Calculated properties

the gas-phase protolysis SiH(N(CH3)2)3 + HCl → SiCl(N(CH3)2)3 + H2
functional: r2SCAN-D4//ωB97X-D3(BJ)
298 K reaction enthalpy: -112.2 kJ mol⁻¹